We ran PBE on HfWSiPd [Pmmm, no. 47] (external pressure of 5 GPa) and found that its density of states within about 0.2 eV of the Fermi level is 0.543 states/eV per atom.

When titanium tantalum nitride (TiTa$_2$N$_3$) [I4/mmm, no. 139] is calculated with WC, the density of states within about 0.2 eV of the Fermi level is 0.427 states/eV per atom.